With HSE06, we obtain for InGaTeSe (R3m, rhombohedral) a calculated direct gap E_g^dir of 1.36 eV.

With HSE06, we obtain for Cs₃LiMgSe₂I₂ (I4̄m2, tetragonal) a calculated direct gap E_g^dir of 4.10 eV and a calculated E_g (with SOC) of 3.94 eV.

With PBE0, we obtain for AcZrNbO₆ (Pna2₁, orthorhombic) a calculated direct gap E_g^dir of 5.74 eV, a calculated E_g (with SOC) of 5.69 eV, a density ρ of 6.74 g cm⁻³ and an energy above the convex hull of competing phases of 28 meV per atom.

With HSE06, we obtain for Cu₂HgO₂ (P4₁2₁2, tetragonal) a calculated direct gap E_g^dir of 1.37 eV, a density ρ of 8.13 g cm⁻³ and an energy above the convex hull of competing phases of 177 meV per atom.

Calculations on CdZnSiAs₂S (Cmc2₁, orthorhombic) with HSEsol yield a calculated direct gap E_g^dir of 0.83 eV, a calculated E_g (with SOC) of 0.82 eV, a density ρ of 4.87 g cm⁻³ and an energy above the convex hull of competing phases of 49 meV per atom.

Calculations on Mg₂Ti₂KrF₁₄ (P1̄, triclinic) with HSE06 yield a calculated direct gap E_g^dir of 5.20 eV.

With HSE06, we obtain for Al9PbBi2Sb7Te (R3m) a calculated direct gap E_g^dir of 1.14 eV.

With r2SCAN+rVV10, we obtain for schafarzikite-type zinc antimonite a calculated direct gap E_g^dir of 2.90 eV.